First-principles data

formula	symmetry	theory	bulk modulus [GPa]
ordered KGe0.5Sn0.5Bi	P3m1, no. 156	DFT-PBEsol	23
YCoF6	R-3	DFT-PBEsol	7